First-principles data

Ti_Mo in MoSi2(110) (tetragonal, Mo/Si termination, site depth 4.6 Å) was studied in rev-vdW-DF2, where its z(Ti) − z(top atoms of clean surface) equals -4.54 angstrom, its displacement Δr of Ti from its nominal lattice site equals 0.02 angstrom, its Ti–Si nearest-neighbour distance equals 2.62 angstrom, its Ti Bader charge equals 1.08 e and its maximal displacement magnitude among host atoms equals 0.03 angstrom.

Within rev-vdW-DF2, Ti-substituted ZrSi2(021) (Si-terminated, one Si → Ti, site depth 5.3 Å) (in the c < a < b setting, Ti leaves the lattice site during relaxation) is found to have a z(Ti) − z(top atoms of clean surface) of -4.47 angstrom, a displacement Δr of Ti from its nominal lattice site of 0.82 angstrom, a Ti–Si nearest-neighbour distance of 2.44 angstrom, a Ti–Zr nearest-neighbour distance of 2.74 angstrom, a Ti Bader charge of 0.85 e and a maximal displacement magnitude among host atoms of 0.27 angstrom.